crystal & symmetry & theory & result \\
\hline
Sr$_2$ZnBiP & P2$_1$/m & r²SCAN + spin-orbit coupling & SOC-induced valence-band spin splitting 0.00 meV; valence-band spin-splitting coefficient α 0.00 eV Å; spin-splitting energy ΔE (CB) 0.00 meV; conduction-band spin-splitting constant α 0.00 eV Å \\
C$_{13}$H$_{18}$N$_6$O & P$\bar{1}$ & r²SCAN + spin-orbit coupling & SOC-induced valence-band spin splitting 0.00 meV; valence-band spin-splitting coefficient α 0.00 eV Å; spin-splitting energy ΔE (CB) 0.00 meV; conduction-band spin-splitting constant α 0.00 eV Å \\
FrAs$_2$ & C2/m & r²SCAN + spin-orbit coupling & SOC-induced valence-band spin splitting 0.00 meV; valence-band spin-splitting coefficient α 0.00 eV Å; spin-splitting energy ΔE (CB) 0.00 meV; conduction-band spin-splitting constant α 0.00 eV Å \\
CsK$_2$InP$_2$ & Ibam & r²SCAN + spin-orbit coupling & SOC-induced valence-band spin splitting 0.00 meV; valence-band spin-splitting coefficient α 0.00 eV Å; spin-splitting energy ΔE (CB) 0.00 meV; conduction-band spin-splitting constant α 0.00 eV Å \\
NaCd$_2$InO$_4$ & I$\bar{4}$2m & r²SCAN + spin-orbit coupling & SOC-induced valence-band spin splitting 0.00 meV; spin-splitting energy ΔE (CB) 0.00 meV \\
RbKBa$_2$Br$_6$ & R3 & r²SCAN + spin-orbit coupling & SOC-induced valence-band spin splitting 0.00 meV; spin-splitting energy ΔE (CB) 0.00 meV \\
YTaS$_4$ & C2/c & r²SCAN + spin-orbit coupling & SOC-induced valence-band spin splitting 0.00 meV; valence-band spin-splitting coefficient α 0.00 eV Å; spin-splitting energy ΔE (CB) 0.00 meV; conduction-band spin-splitting constant α 0.00 eV Å \\
NbON & Fdd2 & r²SCAN + spin-orbit coupling & SOC-induced valence-band spin splitting 0.00 meV; spin-splitting energy ΔE (CB) 0.00 meV; conduction-band spin-splitting constant α 0.06 eV Å \\
Na2Sb2(C2O4)F6 & C2/c & r²SCAN + spin-orbit coupling & SOC-induced valence-band spin splitting 0.00 meV; valence-band spin-splitting coefficient α 0.00 eV Å; spin-splitting energy ΔE (CB) 0.00 meV; conduction-band spin-splitting constant α 0.00 eV Å \\
Sn$_2$SiS$_4$ & P2$_1$/c & r²SCAN + spin-orbit coupling & SOC-induced valence-band spin splitting 0.00 meV; valence-band spin-splitting coefficient α 0.00 eV Å; spin-splitting energy ΔE (CB) 0.00 meV; conduction-band spin-splitting constant α 0.00 eV Å \\
Tl$_2$CdCl$_4$ & Pbam & r²SCAN + spin-orbit coupling & SOC-induced valence-band spin splitting 0.00 meV; valence-band spin-splitting coefficient α 0.00 eV Å; spin-splitting energy ΔE (CB) 0.00 meV; conduction-band spin-splitting constant α 0.00 eV Å \\
RbGeClF2 & P21/m & r²SCAN + spin-orbit coupling & SOC-induced valence-band spin splitting 0.00 meV; valence-band spin-splitting coefficient α 0.00 eV Å; spin-splitting energy ΔE (CB) 0.00 meV; conduction-band spin-splitting constant α 0.00 eV Å \\
CuScSnS$_3$ & P2$_1$/m & r²SCAN + spin-orbit coupling & SOC-induced valence-band spin splitting 0.00 meV; valence-band spin-splitting coefficient α 0.00 eV Å; spin-splitting energy ΔE (CB) 0.00 meV; conduction-band spin-splitting constant α 0.00 eV Å \\
RbNa$_2$H$_3$ & Immm & r²SCAN + spin-orbit coupling & SOC-induced valence-band spin splitting 0.00 meV; valence-band spin-splitting coefficient α 0.00 eV Å; spin-splitting energy ΔE (CB) 0.00 meV; conduction-band spin-splitting constant α 0.00 eV Å \\
GeH3Cl & Cmc21 & r²SCAN + spin-orbit coupling & SOC-induced valence-band spin splitting 0.00 meV; spin-splitting energy ΔE (CB) 5 meV \\
TlBi$_2$O$_4$Cl & P4/mmm & r²SCAN + spin-orbit coupling & SOC-induced valence-band spin splitting 0.00 meV; valence-band spin-splitting coefficient α 0.00 eV Å; spin-splitting energy ΔE (CB) 0.00 meV; conduction-band spin-splitting constant α 0.00 eV Å \\
C$_3$H$_5$N$_5$ & P2$_1$/c & r²SCAN + spin-orbit coupling & SOC-induced valence-band spin splitting 0.00 meV; valence-band spin-splitting coefficient α 0.00 eV Å; spin-splitting energy ΔE (CB) 0.00 meV; conduction-band spin-splitting constant α 0.00 eV Å \\
RbYS$_2$ & R$\bar{3}$m & r²SCAN + spin-orbit coupling & SOC-induced valence-band spin splitting 0.00 meV; valence-band spin-splitting coefficient α 0.00 eV Å; spin-splitting energy ΔE (CB) 0.00 meV; conduction-band spin-splitting constant α 0.00 eV Å \\
K$_2$MgBeAs$_2$ & Ibam & r²SCAN + spin-orbit coupling & SOC-induced valence-band spin splitting 0.00 meV; valence-band spin-splitting coefficient α 0.00 eV Å; spin-splitting energy ΔE (CB) 0.00 meV; conduction-band spin-splitting constant α 0.00 eV Å \\
Cs$_2$B$_{12}$Cl$_{12}$ & R$\bar{3}$ & r²SCAN + spin-orbit coupling & SOC-induced valence-band spin splitting 0.00 meV; valence-band spin-splitting coefficient α 0.00 eV Å; spin-splitting energy ΔE (CB) 0.00 meV; conduction-band spin-splitting constant α 0.00 eV Å \\
Li3In(PO4)2 & C2/m & r²SCAN + spin-orbit coupling & SOC-induced valence-band spin splitting 0.00 meV; valence-band spin-splitting coefficient α 0.00 eV Å; spin-splitting energy ΔE (CB) 0.00 meV; conduction-band spin-splitting constant α 0.00 eV Å \\
NaRaPO$_4$ & P3m1 & r²SCAN + spin-orbit coupling & SOC-induced valence-band spin splitting 0.00 meV; spin-splitting energy ΔE (CB) 0.00 meV \\
MgIn$_2$GeO$_6$ & R3 & r²SCAN + spin-orbit coupling & SOC-induced valence-band spin splitting 8 meV; spin-splitting energy ΔE (CB) 0.00 meV \\
MgSn$_2$O$_5$ & Cmcm & r²SCAN + spin-orbit coupling & SOC-induced valence-band spin splitting 0.00 meV; valence-band spin-splitting coefficient α 0.00 eV Å; spin-splitting energy ΔE (CB) 0.00 meV; conduction-band spin-splitting constant α 0.00 eV Å \\